{"formula": "Ca2FeCuO4", "sg": "C2/m", "case": "at 4.5 GPa", "xc": "r2SCAN+rVV10", "maximum spin magnetic moment on a single atom [Bohr magnetons]": 3.127}